DFT results

In3AlGa2As3Sb3 (P31m, no. 157) was studied in PET-MAD-S 1.6 (machine-learned potential), where its formation energy from the elements equals -0.31 eV/atom. Within DFT-r2SCAN, IrCo2Pt2 (P4/n, no. 85) is found to have a formation energy from the elements of -0.01 eV/atom. Within rMS-RPBEl, Zr3S5Se (R3, no. 146) (remark: doubtful: it includes the strain energy of another functional's geometry) is found to have a formation energy from the elements of -1.47 eV/atom. Mg2ScTaO6 (R3, no. 146) was studied in r2SCAN+rVV10 (remark: doubtful: it includes the strain energy of another functional's geometry), where its formation energy from the elements equals -3.36 eV/atom. Within PET-OMat-S (machine-learned potential), LiMgLa2Ir2Si4 (C222) is found to have a formation energy from the elements of -0.74 eV/atom. Y2ZnAl (P4/mmm, no. 123) was studied in PET-OMat-S (machine-learned potential), where its formation energy from the elements equals -0.42 eV/atom. Within MACE-MPA-0+D3(BJ) (machine-learned potential), Mg2CuGaSe4 (I-4, no. 82) is found to have a formation energy from the elements of -0.83 eV/atom. Within PET-MAD-S 1.6+D3(BJ) (machine-learned potential), Al4PAsBiSb (Pm) is found to have a formation energy from the elements of -0.30 eV/atom.